Task: estimate the vdW-DF result for Hf2PbBaO6 [P4/mmm, tetragonal] (biaxial ε∥ = -1.6%, (001) plane) (remark: doubtful).
Answer: hole mass (harmonic mean over directions) 1.553 m_e

Task: estimate the PBE0@PBE result for InB7N8 [Amm2].
Answer: calculated smallest direct gap 3.075 eV

Q: What does DFT-PBE give for C15 Zn2Zr (under uniaxial strain of -3% in the [001] direction, other dimensions fixed)?
A: The density of states within about 0.2 eV of the Fermi level is 1.190 states/eV per atom.

Task: estimate the PET-OMat-S (machine-learned potential) result for Pb3PtP2 [P1, triclinic].
Answer: bulk modulus 50 GPa

Task: estimate the PET-MAD-S 1.6 (machine-learned potential) result for LuS [P63/mmc].
Answer: shear modulus (Hill average) 59.74 GPa, Young's modulus (Hill average) 149.9 GPa and energy relative to the rocksalt structure 154.7 meV/atom

Q: What does PBE+U give for Sr2YNi3O7 [Pmm2]?
A: The formation energy is -2.2 eV per atom.

Q: What does DFT-PBEsol give for Ga2Sc3N5 [I4/mmm, tetragonal] (biaxial ε∥ = +1%, (100) plane) (remark: doubtful: the gap is so narrow that the bands may be crossed or inverted)?
A: The calculated band gap is 0.1 eV.

Task: estimate the DFT-PBE result for CdZnW2O8 [P2] (+3% shear strain between [001] and [010]) (remark: doubtful).
Answer: hole mass (harmonic mean over directions) 1.865 m_e

Task: estimate the MACE-MPA-0 (machine-learned potential) result for InCo4Fe2Si [R-3m, rhombohedral].
Answer: formation energy -0.1 eV per atom

Task: estimate the DFT-PBEsol result for LaLuF6 [P2/m] (remark: doubtful).
Answer: mean distance to the nearest neighbour 2.263 Å, lattice constant b 4.013 Å and lattice constant c 6.964 Å

Task: estimate the DFT-PBE result for GeSi5N8 [Pm, monoclinic] (under uniaxial strain of +1% in the [100] direction).
Answer: longest distance from N to its first shell of neighbours 1.851 Å and mean transverse strain -0.265 %

Task: estimate the DFT-PBEsol result for SnAl2BaO6 [R3, rhombohedral] (remark: doubtful: it includes the strain energy of another functional's geometry).
Answer: formation energy -2.5 eV per atom

Q: What does DFT-PBE give for WTi3Si8 [Cm, monoclinic]?
A: The density of states within about 0.4 eV of the Fermi level is 0.419 states/eV per atom.

Q: What does DFT-PBE give for NbN [Fm-3m] (on the lattice of ZrN) (remark: without LO-TO splitting)?
A: The highest zone-center phonon is 214 cm⁻¹.

Task: estimate the DFT-r2SCAN result for Al2CuNi [P4/mmm, tetragonal].
Answer: elastic constant C13 133.8 GPa, elastic constant C33 192.0 GPa, elastic constant C44 125.7 GPa, Poisson's ratio (Hill average) 0.291, longitudinal speed of sound in a polycrystal 6.566 km/s and transverse speed of sound in a polycrystal 3.563 km/s

Q: What does DFT-PBE give for Al2GaInO6 [R3, rhombohedral] (biaxial ε∥ = -0.8%, (0001) plane)?
A: The energy relative to the unstrained cell is 2.009 meV/atom and the mean in-plane stress, positive in tension is -3.666 GPa.

Task: estimate the PET-OMat-S (machine-learned potential) result for Cd2YSi2 [P-3m1, trigonal].
Answer: formation energy -0.2 eV per atom

Task: estimate the DFT-HSE06 result for Cd4SSeTe2 [P3m1] (P3m1 order with 30% unlike pairs) (remark: doubtful: it includes the strain energy of another functional's geometry).
Answer: energy relative to the P3m1 order with 20% unlike pairs 1.281 meV/atom

Q: What does DFT-PBE give for WS2 [P63/mmc] (+1.5% uniaxial strain along [1-100], other dimensions held) (remark: doubtful)?
A: The electron effective mass is 0.55 electron masses.

Q: What does GW (G0W0@PBE) give for Sc2S2Se [I-4m2, tetragonal] (external pressure of 6 GPa) (remark: doubtful: the step to a band edge, which was taken from another method's bands, may not hold here)?
A: The calculated band gap is 1.3 eV.

Q: What does AM05 give for SiGeO4 [P-421m, tetragonal]?
A: The hole mass (harmonic mean over directions) is 1.266 m_e.

Q: What does GW (G0W0@PBE) give for hexagonal lanthanum sesquioxide (under uniaxial strain of +2% in the [0001] direction)?
A: The calculated smallest direct gap is 5.639 eV.
Experimentally, La2O3 (C-form, Ia-3) has an optical gap of 5.6 eV (film, onset of strong absorption, UV absorption edge).

Task: estimate the DFT-PBEsol result for Co2ZrSi2 [I4/mmm].
Answer: volume 13 Å³ per atom

Q: What does PET-MAD-S 1.6 (machine-learned potential) give for TaSi3C4 [P3m1, trigonal]?
A: The elastic constant C44 is 104.3 GPa, the Poisson's ratio (Hill average) is 0.226, the longitudinal speed of sound in a polycrystal is 8.271 km/s, the transverse speed of sound in a polycrystal is 4.923 km/s and the elastic Debye temperature is 723.5 K.